Computed values

compound  space group  theory  result
InB3O6  Ibam  DFT (r2SCAN)  single-crystal elastic constant C11 200 GPa; single-crystal elastic constant C12 92.1 GPa; single-crystal elastic constant C13 97.0 GPa; single-crystal elastic constant C22 340 GPa; single-crystal elastic constant C23 139 GPa; single-crystal elastic constant C33 321 GPa
Co4B3  #15  DFT (r2SCAN)  single-crystal elastic constant C46 -12.9 GPa
AlRbCs2Sb2  #72  r2SCAN+rVV10  single-crystal elastic constant C44 5.2 GPa; single-crystal elastic constant C55 11.6 GPa; single-crystal elastic constant C66 4.7 GPa
NiScGe2  #71  DFT (r2SCAN)  single-crystal elastic constant C11 189 GPa; single-crystal elastic constant C12 52.9 GPa; single-crystal elastic constant C13 100 GPa; single-crystal elastic constant C22 261 GPa; single-crystal elastic constant C23 70.4 GPa; single-crystal elastic constant C33 180 GPa